Computed values

r2SCAN+rVV10 run on K2Dy2PaS6 (C2/m, no. 12) finished: electron mass (at 11° from [10−1]) = 1.2 m_e, electron mass (along b) = 1.4 m_e, electron mass (at 4° from [101]) = 1.4 m_e
r2SCAN+U run on TiF3 (Cmmm) finished: electron mass (along b) = 1.4 m_e, electron mass (along a) = 1.4 m_e, electron mass (along c) = 14 m_e
r²SCAN run on TlCrRuO6 (P312, no. 149) finished: electron mass (in the ab plane) = 2.8 m_e, electron mass (along c) = 2.8 m_e
r2SCAN+U+rVV10 run on Tl2MoCl6 (I4/mmm, no. 139) finished: electron mass (in the ab plane) = 1.1 m_e, electron mass (along c) = 26 m_e
r2SCAN+U run on CrGeNbO6 (P42nm, no. 102) finished: electron mass (in the ab plane) = 2.3 m_e, electron mass (along c) = 2.6 m_e
r²SCAN run on RbNa2AuO2 (Pnnm) finished: electron mass (along c) = 0.43 m_e, electron mass (along a) = 0.91 m_e, electron mass (along b) = 3.4 m_e
r²SCAN run on Sr2PdSnO6 (P21/c, no. 14) finished: electron mass (along b) = 1.1 m_e, electron mass (normal to the ab plane) = 1.3 m_e, electron mass (along a) = 1.3 m_e
r²SCAN run on SrRhCuH6 (P312) finished: electron mass (in the ab plane) = 0.72 m_e, electron mass (along c) = 0.75 m_e
r²SCAN run on BaAgGaF6 (P312) finished: electron mass (in the ab plane) = 0.56 m_e, electron mass (along c) = 0.65 m_e
r2SCAN+rVV10 run on BaSb2Te4 (Fdd2, no. 43) finished: electron mass (along a) = 0.44 m_e, electron mass (along b) = 0.99 m_e, electron mass (along c) = 1.3 m_e
r2SCAN+rVV10 run on C18H26F12HgN2P2S2 (P-1, no. 2) finished: electron mass (along [110]) = 0.69 m_e, electron mass (at 20° from [1−10]) = 4.2 m_e
r2SCAN+U run on LaMn4O(BO3)3 (Cm, no. 8) finished: electron mass (along c) = 0.46 m_e, electron mass (along b) = 0.52 m_e, electron mass (normal to the bc plane) = 0.64 m_e
r²SCAN run on La2GeO4Se (Pbcm, no. 57) finished: electron mass (along a) = 5.3 m_e, electron mass (along c) = 5.5 m_e, electron mass (along b) = 8.2 m_e
r²SCAN run on TlH2PO3Se (Cm, no. 8) finished: electron mass (along b) = 0.40 m_e, electron mass (at 15° from [10−1]) = 0.50 m_e, electron mass (at 18° from [101]) = 1.3 m_e
r²SCAN run on Na5LuW4O16 (I41/a, no. 88) finished: electron mass (in the ab plane) = 3.4 m_e, electron mass (along c) = 7.2 m_e
r2SCAN+rVV10 run on Rb4ScSbCl12 (P4/mmm, no. 123) finished: electron mass (in the ab plane) = 1.4 m_e, electron mass (along c) = 2.8 m_e
r²SCAN run on PdZrF6 (R-3) finished: electron mass (in the ab plane) = 38 m_e, electron mass (along c) = 33 m_e
r2SCAN+rVV10 run on CaSnCl6 (C2/m) finished: electron mass (along c) = 0.56 m_e, electron mass (normal to the bc plane) = 0.69 m_e, electron mass (along b) = 1.2 m_e
r2SCAN+U run on NiGeO3 (Pmma, no. 51) finished: electron mass (along b) = 0.31 m_e, electron mass (along a) = 0.36 m_e, electron mass (along c) = 0.37 m_e
r2SCAN+rVV10 run on K2ThSnS4 (P2/m, no. 10) finished: electron mass (along b) = 0.66 m_e, electron mass (at 2° from [101]) = 0.72 m_e, electron mass (at 4° from [10−1]) = 5.7 m_e
r2SCAN+rVV10 run on RbCeTe4 (P4/nbm) finished: electron mass (in the ab plane) = 2.0 m_e, electron mass (along c) = 48 m_e
r2SCAN+rVV10 run on RbInPo2 (I4/mcm, no. 140) finished: electron mass (in the ab plane) = 0.28 m_e, electron mass (along c) = 0.24 m_e
r2SCAN+rVV10 run on TiSiTe6 (C2/m, no. 12) finished: electron mass (along b) = 0.28 m_e, electron mass (at 12° from c) = 0.34 m_e, electron mass (at 12° from the normal to the bc plane) = 1.7 m_e
r²SCAN run on CaPuO4 (R-3m, no. 166) finished: electron mass (in the ab plane) = 15 m_e, electron mass (along c) = 4.0 m_e